Crystal  Symmetry  Method  Calculated band gap [eV]
vanadium(III) sulfide (V₂S₃)  P2₁/c  hybrid DFT (HSE06)  0.34